{"formula": "gamma-InSe", "sg": "R3m", "case": "+2% uniaxial strain along [0001]", "xc": "optB88-vdW", "minimum optical phonon frequency ω_min at the Γ point (imaginary modes negative) [cm^-1]": 41.75}